Compound  System  Theory  Remark  Thermochemical onset at 0 K [eV]
dissociative attachment of a free electron to WCl3(NH2) (gas phase, products WCl2(NH2)⁻ and Cl)  -  CCSD(T)//ωB97X-D3(BJ)  not checked against measurements; a ground state's spin is unsure  2.55
the gas-phase dissociative ionization e⁻ + InMe(CF3) → In(CF3)⁺ + CH3 + 2 e⁻  -  r²SCAN-D4//ωB97X-D3(BJ)  not checked against measurements  8.86
the gas-phase dissociative ionization e⁻ + LaOBr → LaO + Br⁺ + 2 e⁻  -  r²SCAN-D4//ωB97X-D3(BJ)  not checked against measurements  16.22
dissociative electron ionisation of an isolated WH2F molecule giving neutral WH2, F⁺ and 2 outgoing electrons  -  ωB97M-V//ωB97X-D3(BJ)  not checked against measurements  23.30
gas-phase dissociative electron attachment e⁻ + TaF4(OtBu) → TaF4 + OtBu⁻  -  B2GP-PLYP-D3(BJ)//ωB97X-D3(BJ)  not checked against measurements  3.18
SeCl⁻ + CF3 channel of dissociative attachment to Se(CF3)Cl in the gas phase  -  CCSD(T)//ωB97X-D3(BJ)  not checked against measurements  0.09
the gas-phase dissociative electron attachment e⁻ + RhH(PF3) → Rh(PF3)⁻ + H  -  r²SCAN-D4//ωB97X-D3(BJ)  not checked against measurements  1.40
gas-phase dissociative electron attachment e⁻ + Sn(OMe) → Sn + OCH3⁻  -  CCSD(T)//ωB97X-D3(BJ)  not checked against measurements; an atom's spin-orbit lowering may be too small  1.64
gas-phase dissociative electron attachment e⁻ + W(NtBu)2 → W(NtBu)⁻ + NtBu  -  PBE0-D3(BJ)//ωB97X-D3(BJ)  not checked against measurements  4.72
gas-phase ion-pair formation e⁻ + TeMeBr → TeBr⁻ + CH3⁺ + e⁻  -  CCSD(T)//ωB97X-D3(BJ)  not checked against measurements  9.63
dissociative electron ionisation of an isolated TeOBr2 molecule giving neutral TeOBr, Br⁺ and 2 outgoing electrons  -  r²SCAN-D4//ωB97X-D3(BJ)  not checked against measurements  13.96
gas-phase dissociative ionization e⁻ + GeH2(PMe3) → GeH(PMe3) + H⁺ + 2 e⁻  -  PBE0-D3(BJ)//ωB97X-D3(BJ)  not checked against measurements  16.47
gas-phase ion-pair formation e⁻ + Me2C=CH2 → CH3C(CH)CH3⁺ (rearranged) + H⁻ + e⁻  parent molecule: isobutene  r²SCAN-D4//ωB97X-D3(BJ)  not checked against measurements  10.97
gas-phase dissociative electron attachment e⁻ + SnF4(NMe3) → SnF4⁻ + NMe3  -  r²SCAN-D4//ωB97X-D3(BJ)  not checked against measurements  -1.04
the gas-phase dissociative ionization e⁻ + MoHF5 → MoHF4 + F⁺ + 2 e⁻  -  B2GP-PLYP-D3(BJ)//ωB97X-D3(BJ)  not checked against measurements  20.76
the gas-phase ion-pair formation e⁻ + PhCOOH → Ph⁺ + HOCO⁻ + e⁻  parent molecule: benzoic acid  B2GP-PLYP-D3(BJ)//ωB97X-D3(BJ)  not checked against measurements  11.39
gas-phase dissociative ionization e⁻ + Pd(allyl)(OH) → Pd(allyl) + OH⁺ + 2 e⁻  -  PBE0-D3(BJ)//ωB97X-D3(BJ)  not checked against measurements  16.25
dissociative electron ionisation of an isolated AlH2I molecule giving neutral AlH2, I⁺ and 2 outgoing electrons  -  r²SCAN-D4//ωB97X-D3(BJ)  not checked against measurements  13.93
electron-impact ion-pair formation from gas-phase NFBr giving NF⁺ and Br⁻  -  CCSD(T)//ωB97X-D3(BJ)  not checked against measurements  10.35
the gas-phase ion-pair formation e⁻ + C2H5 → C2H4⁺ + H⁻ + e⁻  parent molecule: ethyl radical  CCSD(T)//ωB97X-D3(BJ)  not checked against measurements  11.24
gas-phase ion-pair formation e⁻ + AlCl2(OSiMe3) → AlCl(OSiMe3)⁺ (rearranged) + Cl⁻ + e⁻  -  r²SCAN-D4//ωB97X-D3(BJ)  not checked against measurements  8.14
dissociative electron attachment to gas-phase SiH3(CF3) forming CF3⁻ and SiH3  -  ωB97M-V//ωB97X-D3(BJ)  not checked against measurements  1.89
dissociative attachment of a free electron to TaHCl2 (gas phase, products TaCl2⁻ and H)  -  CCSD(T)//ωB97X-D3(BJ)  not checked against measurements; a ground state's spin is unsure  1.43
gas-phase dissociative electron attachment e⁻ + HfCpBr → HfBr + Cp⁻  -  B2GP-PLYP-D3(BJ)//ωB97X-D3(BJ)  not checked against measurements; a ground state's spin is unsure; spin-contaminated  2.96